{"compound": "Ga5Al2As5Sb2", "space_group": "R3m", "method": "MACE-MPA-0 (machine-learned potential)", "energy of formation [eV/atom]": -0.3}